Calculated properties

According to PBE, orthorhombic B1 P1 W2 in Amm2 (spin-paired calculation) has a formation energy of -0.31 eV per atom.